DFT results

Formula	Symmetry	System	Method	Remark	Result	experiment
hafnium(III) nitride	Fm-3m, No. 225	Ta interstitial	optB86b-vdW on r2SCAN geometries	not checked against measurements	solution energy of Ta relative to bulk Ta 11.54 eV	-
the gas-phase dissociation iPrCpH⁺ → C5H5⁺ (SMILES [C]1=CC=CC1) + iPr	-	parent molecule: 1-isopropylcyclopentadiene	ωB97M-V//ωB97X-D3(BJ)	not checked against measurements; a ground state's spin is unsure	ΔE_diss(0 K) 4.93 eV	-
W(110) surface carrying 21.2 adsorbed fluorine atoms per nm², with no termination before adsorption	-	removal of one surface atom as WF4(g), 0.85 nm² cell	rev-vdW-DF2//r2SCAN+rVV10	not checked against measurements; a rebuilt layer, which a real surface needn't reach; an upper bound	removal energy at the easiest site found, with any ligands taken from the surface 4.03 eV	-
wurtzite gallium mononitride	-	Ga vacancy next to a H interstitial, charge 0, spin 1, about Cs symmetry, nucleus: Ga with 4 N at 1.93 to 1.94 Å, 1.94 Å from the atom with the most spin, mean of 2 alike	DFT-HSE06	-	⁶⁹Ga quadrupole coupling constant 9.99 MHz; electric field gradient asymmetry parameter 0.24; Voronoi spin population of the atom -0.001 electrons; local s-channel spin population (PAW-sphere projection) -0.005 electrons; l = 1 component of the spin population in the atom's PAW sphere -0.009 electrons; d-orbital spin population in the atom's PAW sphere 0.010 electrons	-
diamond cubic Si	Fd-3m	interstitial Zr, net spin 3 μB at charge +1 and 2 μB at charge 0	DFT-r2SCAN	the spin is unsure; this method missed its lab check	(+1/0) level relative to the valence band maximum 0.56 eV; (+1/0) level's depth below the conduction band minimum 0.21 eV	Si (Fd-3m): defect level below the conduction band = 0.42 eV (single crystal, for Zr, donor, interstitial, DLTS), defect level below the conduction band = 0.41 eV (single crystal, for Zr, donor, interstitial Zr, DLTS)
the gas-phase protolysis MoOCl4 + H2O2 → MoO(OOH)Cl3 + HCl	-	-	ωB97M-V//ωB97X-D3(BJ)	this method missed its lab check on activation energies	activation enthalpy at 298 K relative to the separated reactants on the singlet surface 21.6 kJ/mol	-
the reaction CCCC* → 2 C2* on Ru/Si-terminated CsCl-type RuSi(110)	-	-	harmonic transition-state theory on RPBE//rev-vdW-DF2	-	log10(k_rev/s⁻¹) at 300 °C, per site at unit coverages 4.4	-
coincidence interface of Ru(0001) with Ta-terminated WC-type TaN(0001)	-	matched at 16:13 surface cells, rotated by 13.9°, TaN strained by 2.2% and 2.2%	r2SCAN+rVV10	not checked against measurements; an idealized interface	work of separation for cleavage within the Ru, with its interfacial layer left attached 5.68 J/m²	-
a-InGaZnO4	-	In atom (bonded to 4 O and 1 H; to 4 O without the defect; 2.17 Å from the defect) at interstitial H (charge -1; as H on metal; nearest metals In at 1.8 Å, Zn at 2.0 Å, In at 2.2 Å, In at 2.7 Å and Zn at 2.8 Å)	HSE06 on r2SCAN geometries	such values missed their lab check, which had only other elements; a learned potential made the glass; usually not the lowest form at this charge; the sign means little, as η is near 1	¹¹⁵In NQCC (C_Q) -302 MHz	-
monoclinic (P21/c) HfO2 with Pb on 3.12% of the cation sites and compensating vacancies on 1.56% of the O sites	-	stress-free, one quasi-random Hf31PbO63 cell	DFT-r2SCAN	not checked against measurements	mean electronic dielectric constant 4.63	-
uncovered (111) face of CoSi2 with a terminal silicon–cobalt–silicon trilayer	-	surface Co atom (bonded to 7 Si, and to Cl of the adsorbate; 0.5 Å below the adsorbate-free surface's top heavy atom) beside reacted SiMeCl3 (split into CH3Cl2Si (on Co and Si) and Cl (on Co and Si)), coverage 0.91 per nm²	RPBE ΔSCF on r2SCAN+rVV10 geometries	its lab check passed, but had no case like this; other products may be lower	XPS chemical shift of Co 2p3/2 from the substrate component -0.26 eV	-
amorphous oxide with a metal composition of In:Ga:Zn = 2:1:2	-	O atom (bonded to 1 In, 1 Ga and 2 Zn at 1.97 to 2.12 Å), defect-free, quenched sample 4	r2SCAN with semicore states	such values missed their lab check; a learned potential made the glass	electric quadrupole coupling constant C_Q of the O-17 nucleus 2.18 MHz	-
pristine Ru(0001)	-	HfI4 adsorbed on a full inhibitor layer of acetylacetone (enol) (bound by Hacac → C5H7O2* + ½ H2; 2.5 per nm²), less one molecule per cell,, 1.57 nm² cell, gas at 10 Pa	transition-state theory on rev-vdW-DF2//r2SCAN+rVV10	not checked against measurements; with estimated vibrations	lg θeq for molecular adsorption at 250 °C, with no reactions considered 0.0	-
bixbyite yttrium sesquioxide	-	Hf replacing Y, in its lowest form at each charge	DFT-HSE06	the supercell may bias an open shell's anisotropy; not checked against measurements	lowest (most negative or least positive) strain derivative of the formation energy among defect orientations, (001) biaxial tension, q = 0 41 meV/%; largest (most positive or least negative) strain derivative of the formation energy among defect orientations, (001) biaxial tension, q = 0 51 meV/%; minimum ∂E_form/∂ε over orientations, uniaxial tension along [110] with lateral relaxation, charge state 0 -2 meV/%; dE_f/dε for uniaxial stress ∥ [110] (ε > 0 in tension, q = 0, max. over orientations) 41 meV/%	-
an O vacancy near the interface of orthorhombic Hf0.5Zr0.5O2(100) on amorphous SiO2	-	4.6 Å into the amorphous SiO2 from interface 2, at a site bonded to 2 Si, Fermi level at the VBM of orthorhombic Hf0.5Zr0.5O2, against O2 molecules	HISS	one site in one model; not converged with the cell's size; not checked against measurements	E_form(q = +2) 0.23 eV	-
amorphous oxide with a metal composition of In:Ga:Zn = 5:1:6	-	In atom (bonded to 6 O at 2.08 to 2.61 Å), defect-free, quenched sample 1	r2SCAN with semicore states	such values missed their lab check, which had only other elements; a learned potential made the glass	¹¹⁵In NQCC (C_Q) 355 MHz	-
pair of neutral Ti and Cu atoms in vacuum	-	lowest electronic state found, head-on collision, by centre-of-mass energy	scalar-relativistic CCSD(T)	not checked against measurements	minimum interatomic separation R_min in a collision at 100 eV 0.934 angstrom; minimum interatomic separation R_min in a collision at 300 eV 0.712 angstrom; minimum interatomic separation R_min in a collision at 1000 eV 0.516 angstrom; minimum interatomic separation R_min in a collision at 3000 eV 0.3541 angstrom	-
m-ZrO2(-111) hydroxylated with 4.5 bridging OH nm⁻²	-	tricarbonyl(trimethylenemethane)ruthenium adsorbed on a full inhibitor layer of acetic acid (bound by AcOH + OH* → C2H3O2* + H2O; 4.5 per nm²), 1.33 nm² cell	transition-state theory on rev-vdW-DF2//r2SCAN+rVV10	not checked against measurements; with estimated vibrations	molecular desorption activation energy from the local Arrhenius slope at 250 °C 0.54 eV; common logarithm of k_des in s⁻¹ for the molecularly adsorbed species leaving intact at 150 °C 11.3; common logarithm of k_des in s⁻¹ for the molecularly adsorbed species leaving intact at 250 °C 12.6	-
otherwise adsorbate-free Al0.25Ga0.75N(10-10) surface	-	reaction Mg(C5H5)2(g) + NH2* → NH(MgC5H5)* + C5H6(g) (exchange with a surface group; the two bonds swap partners) at a surface Ga atom, a neighbouring N bears H, 1.29 nm² cell	HSE06-D3(BJ)//r2SCAN+rVV10	not checked against measurements; a higher saddle may lie on the way; one random arrangement of the alloy; the saddle covers only a later part of the step	max(Ej − Ei) over all states i and later states j of the reaction path, including the desorbed state 1.84 eV	-
α-quartz germanium(IV) oxide	-	Mo replacing Ge, with the pure elements as reservoirs	DFT-HSE06	a hybrid suits this metal reservoir poorly; not checked against measurements	formation energy ΔEf with the Fermi level at the center of the bandgap 0.04 eV; energetically most favorable charge state, Fermi level halfway between VBM and CBM 1 e; formation energy in the +2 charge state with the Fermi level at the valence band maximum -5.59 eV; formation energy in the +1 charge state with the Fermi level at the valence band maximum -2.89 eV; formation energy in the 0 charge state with the Fermi level at the valence band maximum 1.08 eV	-
Ge(110) surface covered with adsorbed hydrogen	-	reaction SnCl4(g) + H* → SnCl3* + HCl(g) (exchange with a surface group; the two bonds swap partners) at a surface Ge atom, 1.36 nm² cell	transition-state theory on RPBE//r2SCAN+rVV10	not checked against measurements	log10 of the reaction rate per free site in s⁻¹ from the gas at 1 Torr and 300 °C -16.2; log10 of the reaction rate per free site in s⁻¹ from the gas at 1 Torr and 400 °C -13.4; log10 of the reaction rate per free site in s⁻¹ from the gas at 1 Torr and 500 °C -11.4	-
amorphous oxide with a metal composition of In:Ga:Zn = 5:1:3	-	O atom (neighbours Ga at 1.86 Å (which has 4 O), In at 2.08 Å (5 O), In at 2.15 Å (6 O); 2.49 Å from the defect) at interstitial H (charge -1; as H on metal; nearest metals In at 1.8 Å, Ga at 2.0 Å, Ga at 2.6 Å, Zn at 2.8 Å and In at 3.4 Å)	LAK on r2SCAN geometries	such values missed their lab check; a learned potential made the glass; usually not the lowest form at this charge	electric quadrupole coupling constant C_Q of the O-17 nucleus 5.08 MHz; quadrupolar asymmetry parameter ηQ 0.34	-
α-cristobalite SiO2(101) surface with 4.9 single silanol groups per nm²	-	Si atom (in C3H9O3Si; bonded to 3 C, and to O of the surface) of the adsorbed product of the step O-SiMe3* + O3 → O-SiMe2(CH2-OOOH)* (earlier: SiMe3(NMe2) binds at O-H and loses NMe2 as HNMe2), coverage 0.61 per nm²	HSE06 ΔSCF on r2SCAN+rVV10 geometries	not checked against measurements; the product may have lower forms	Si 2p3/2 core-level shift relative to Si bonded to N and 3 C in gas-phase SiMe3(NMe2) 0.86 eV	-
ordered Sc0.125Al0.875N	Cm, No. 8	In replacing Al, an ordered alloy, on the 2a site with 4 N neighbours at a mean 1.91 Å	G₀W₀@r2SCAN + r2SCAN relaxation energies	a charge may not be stable; the host's gap may be too narrow; not converged with the cell's size; not checked against measurements	(0/-1) level relative to the valence band maximum 5.51 eV; (-1/-2) level relative to the valence band maximum 5.48 eV	-
amorphous oxide with a metal composition of In:Ga:Zn = 4:2:3	-	In atom (with a share of the trapped electrons; neighbours O at 2.12, 2.16, 2.18 and 2.20 Å; nearest metal In at 3.09 Å; 2.07 Å from the defect) at an O vacancy (charge 0; the missing O was bonded to 3 In and 1 Zn; nearest metals In at 1.7 Å, In at 2.1 Å, Zn at 2.4 Å, In at 2.7 Å and Zn at 3.1 Å)	HSE06 ΔSCF on r2SCAN geometries	not checked against measurements; a learned potential made the glass; it may ionize in a larger cell	indium 3d core-level binding energy minus its mean value in the film without defects -0.83 eV	-
single Rh atom on free-standing graphene with a six-atom vacancy (one ring removed) whose 6 edge atoms are substituted by O	-	where it lands	r2SCAN+rVV10	this method missed its lab check	atom–sheet distance, measured from the sheet's mid-plane 2.00 angstrom	-
NH2/NH-terminated β-Si3N4(0001) with 6.0 NH2 nm⁻² and 6.0 NH nm⁻²	-	C atom (in C6O6W; bonded to O and W; one of 5 alike) of reacted W(CO)6 (turned into C6H2NO6W (with NH2 from the slab, on Si)), coverage 0.67 per nm²	r2SCAN ΔSCF on r2SCAN+rVV10 geometries	its lab check passed, but had no case like this; other products may be lower	C 1s core ionization energy (relative to the vacuum level of the surface with no adsorbate, calibrated using one experimental peak) 290.78 eV	-
2H-moly disulfide	-	Si replacing S, in the growth that favours it most, with chemical potentials relative to the elements of -0.59 eV for Si and -1.33 eV for S	r2SCAN+rVV10 with HSE06 band edges	not checked against measurements	formation energy in the -1 charge state with the Fermi level at the valence band maximum 3.21 eV; formation energy in the -2 charge state with the Fermi level at the valence band maximum 4.34 eV; formation energy ΔEf with the Fermi level at the center of the bandgap 2.47 eV	-
a free-standing (100) film of 5 cation layers cut from rutile (P42/mnm) TiO2	-	bare	r2SCAN+rVV10	not checked against measurements	tensile (+) or compressive (−) surface stress along the cell's 2.95 Å axis 1.99 N/m; τ⊥ (surface stress normal to the 2.95 Å cell edge, tension positive) -1.25 N/m; absolute value of the shear surface stress τxy with x parallel to the 2.95 Å lattice vector 0.06 N/m	-
an N dangling bond (backed by two Si) near the interface of Si3N4 on the polar faces of Al0.25Ga0.75N	-	3.4 Å into the amorphous Si3N4 from interface 2, the N face, (000-1), of Al0.25Ga0.75N against Si3N4	TASK	one site in one model; one charge is only metastable; the glass itself may hold the carrier; the defect moves or rebonds away from this site; the same calculation in HSE06 missed its lab check	+1/0 CTL relative to the Al0.25Ga0.75N VBM 0.52 eV	-
clean (100) surface of TiN	-	methoxo(methyl)bis(methylcyclopentadienyl)hafnium adsorbed, 1.16 nm² cell	transition-state theory on optB88-vdW//r2SCAN+rVV10	not checked against measurements	molecular desorption activation energy from the local Arrhenius slope at 250 °C 1.25 eV; common logarithm of k_des in s⁻¹ for the molecularly adsorbed species leaving intact at 150 °C 5.5; common logarithm of k_des in s⁻¹ for the molecularly adsorbed species leaving intact at 250 °C 8.4; common logarithm of k_des in s⁻¹ for the molecularly adsorbed species leaving intact at 350 °C 10.3; common logarithm of k_des in s⁻¹ for the molecularly adsorbed species leaving intact at 450 °C 11.7	-
fcc gold	-	substitutional Ti dopant	DFT-r2SCAN	-	local magnetic moment on the solute atom 0.9 μB; total magnetization change on defect formation 1.3 μB	-